First-principles data

Rb3CaMg2Br9 (space group P-3m1) was studied in r2SCAN+rVV10, where its NN Mg–Br separation equals 2.63 angstrom, its NN Ca–Br separation equals 2.81 angstrom and its NN Rb–Br separation equals 3.79 angstrom.

Zr2NiGa2 (space group #12) was studied in r2SCAN, where its NN Ni–Ga separation equals 2.35 angstrom and its NN Zr–Ga separation equals 2.77 angstrom.

Within r2SCAN, Ca3Au14Bi (space group #156) is found to have a minimum Au–Au interatomic distance of 2.75 angstrom, a NN Ca–Au separation of 3.20 angstrom and a NN Au–Bi separation of 3.26 angstrom.

Within r2SCAN, CoRh5 (space group Pmmm) is found to have a minimum Rh–Rh interatomic distance of 2.56 angstrom and a NN Co–Rh separation of 2.63 angstrom.